Calculated properties

compound & space group & case & method & result \\
\hline
monoclinic KAuS$_{3}$ & C2/c, No. 15 & - & DFT-PBEsol & volume per atom 25.5 Å^3/atom \\
CsCl-type RhIn & Pm-3m & -0.8% biaxial strain in the (110) plane & DFT-r2SCAN & density of states within about 0.2 eV of the Fermi energy 0.567 states/eV per atom; mean magnitude of the group velocity on the Fermi surface 4.236 10⁵ m/s; energy relative to the unstrained structure 1.731 meV per atom; direction-averaged in-plane stress σ$_{ip}$ (positive for tension) -2.171 GPa \\